{"compound": "a single Rh adatom on one layer of pseudomorphic Cu on Rh(111)", "method": "r2SCAN+rVV10", "remark": "this method missed its lab check on metal adatoms; the slab's magnetism may be an artefact; the added element's arrangement is assumed", "E_ad, free-atom reference (negative for exothermic adsorption) [eV]": -3.822}
{"compound": "isolated Pt atom on a single WSe2 layer", "method": "GGA-PBEsol", "remark": "the same calculation in r2SCAN+rVV10 missed its lab check on metal adatoms", "E_ad, free-atom reference (negative for exothermic adsorption) [eV]": -3.176}
{"compound": "single Cu adatom on the Nb(110) surface", "method": "r2SCAN+rVV10", "remark": "this method missed its lab check on metal adatoms", "E_ad, free-atom reference (negative for exothermic adsorption) [eV]": -3.748}
{"compound": "single Ru adatom on Ni-substituted Cu(100) (Ni in 1/4 of the top layer)", "method": "r2SCAN+rVV10", "remark": "this method missed its lab check on metal adatoms; the added element's arrangement is assumed", "E_ad, free-atom reference (negative for exothermic adsorption) [eV]": -4.302}
{"compound": "single adatom of Ru on the W(110) substrate capped with one pseudomorphic Pd layer", "method": "r2SCAN+rVV10", "remark": "this method missed its lab check on metal adatoms; the added element's arrangement is assumed", "E_ad, free-atom reference (negative for exothermic adsorption) [eV]": -3.596}
{"compound": "a single Ru adatom on bare wurtzite ZnO(10-10)", "method": "rev-vdW-DF2", "remark": "the same calculation in r2SCAN+rVV10 missed its lab check on metal adatoms; the adatom is metastable, as it's lower once it enters or rearranges the surface; functionals disagree on its spin", "E_ad, free-atom reference (negative for exothermic adsorption) [eV]": -2.474}
{"compound": "Ir adatom on Ir(111), 3% biaxial compression", "method": "GGA-PBEsol", "remark": "the same calculation in r2SCAN+rVV10 missed its lab check on metal adatoms", "E_ad, free-atom reference (negative for exothermic adsorption) [eV]": -5.884}
{"compound": "single Co adatom on the Pd(111) surface", "method": "GGA-PBEsol", "remark": "the same calculation in r2SCAN+rVV10 missed its lab check on metal adatoms", "E_ad, free-atom reference (negative for exothermic adsorption) [eV]": -4.210}
{"compound": "single N adatom on clean GaN(10-10)", "method": "HSE06+D3(BJ)//r2SCAN+rVV10", "remark": "not checked against measurements; the adatom is metastable, as it's lower once it enters or rearranges the surface", "E_ad, free-atom reference (negative for exothermic adsorption) [eV]": -2.197}
{"compound": "a single Au adatom on two layers of pseudomorphic Au on Ru(0001)", "method": "GGA-PBEsol", "remark": "the same calculation in r2SCAN+rVV10 missed its lab check on metal adatoms; the adatom is metastable, as it's lower once it enters or rearranges the surface; the added element's arrangement is assumed", "E_ad, free-atom reference (negative for exothermic adsorption) [eV]": -2.498}
{"compound": "single Cu adatom on clean InAs(110)", "method": "rev-vdW-DF2", "remark": "the same calculation in r2SCAN+rVV10 missed its lab check on metal adatoms; the adatom is metastable, as it's lower once it enters or rearranges the surface", "E_ad, free-atom reference (negative for exothermic adsorption) [eV]": -2.162}
{"compound": "a single Ru adatom on Mo(110) with Bi in a quarter of its top layer", "method": "r2SCAN+rVV10", "remark": "this method missed its lab check on metal adatoms; the adatom is metastable, as it's lower once it enters or rearranges the surface; the adatom is partly embedded, or the surface buckles under it; the added element's arrangement is assumed", "E_ad, free-atom reference (negative for exothermic adsorption) [eV]": -5.182}
{"compound": "single Rh adatom on clean TiC(100)", "method": "rev-vdW-DF2", "remark": "the same calculation in r2SCAN+rVV10 missed its lab check on metal adatoms", "E_ad, free-atom reference (negative for exothermic adsorption) [eV]": -4.601}
{"compound": "single Nb adatom on clean TiN(100)", "method": "r2SCAN+rVV10", "remark": "this method missed its lab check on metal adatoms; the program warned about an electronic state", "E_ad, free-atom reference (negative for exothermic adsorption) [eV]": -3.241}
{"compound": "single Cu adatom on Si-substituted Ta(110) (Si in 1/4 of the top layer)", "method": "r2SCAN+rVV10", "remark": "this method missed its lab check on metal adatoms; the added element's arrangement is assumed", "E_ad, free-atom reference (negative for exothermic adsorption) [eV]": -4.132}
{"compound": "single Cu adatom on clean ZrN(100)", "method": "r2SCAN+rVV10", "remark": "this method missed its lab check on metal adatoms; the program warned about an electronic state", "E_ad, free-atom reference (negative for exothermic adsorption) [eV]": -2.476}
{"compound": "single Mo adatom on the Au(111) surface", "method": "RPBE", "remark": "the same calculation in r2SCAN+rVV10 missed its lab check on metal adatoms", "E_ad, free-atom reference (negative for exothermic adsorption) [eV]": -2.026}
{"compound": "individual copper atom adsorbed on Co(0001) with 1/4 ML of copper embedded in the first atomic layer", "method": "RPBE", "remark": "the same calculation in r2SCAN+rVV10 missed its lab check on metal adatoms; the added element's arrangement is assumed", "E_ad, free-atom reference (negative for exothermic adsorption) [eV]": -2.538}
{"compound": "a single Ir adatom on Ni(111)", "method": "r2SCAN+rVV10", "remark": "this method missed its lab check on metal adatoms", "E_ad, free-atom reference (negative for exothermic adsorption) [eV]": -5.216}
{"compound": "lone W atom on otherwise adsorbate-free θ-TaN(0001) with Ta as the outermost layer", "method": "r2SCAN+rVV10", "remark": "this method missed its lab check on metal adatoms; the program warned about an electronic state; the slab's magnetism may be an artefact", "E_ad, free-atom reference (negative for exothermic adsorption) [eV]": -6.482}
{"compound": "single Ta atom adsorbed on the bare (001) surface of W2N in the tetragonal β-Mo2N structure", "method": "rev-vdW-DF2", "remark": "the same calculation in r2SCAN+rVV10 missed its lab check on metal adatoms; the adatom is metastable, as it's lower once it enters or rearranges the surface; the surface is metastable, as it has a lower form", "E_ad, free-atom reference (negative for exothermic adsorption) [eV]": -6.745}
{"compound": "isolated Ti atom on a single MoS2 layer", "method": "HSE06+D3(BJ)//r2SCAN+rVV10", "remark": "the same calculation in r2SCAN+rVV10 missed its lab check on metal adatoms; the adatom is metastable, as it's lower once it enters or rearranges the surface; functionals disagree on its spin", "E_ad, free-atom reference (negative for exothermic adsorption) [eV]": -2.356}
{"compound": "single N adatom on the Ag(111) surface", "method": "RPBE", "remark": "not checked against measurements", "E_ad, free-atom reference (negative for exothermic adsorption) [eV]": -1.720}
{"compound": "single Mg adatom on Si(111), with one CH3 on each top Si atom", "method": "HSE06+D3(BJ)//r2SCAN+rVV10", "remark": "the same calculation in r2SCAN+rVV10 missed its lab check on metal adatoms", "E_ad, free-atom reference (negative for exothermic adsorption) [eV]": -0.216}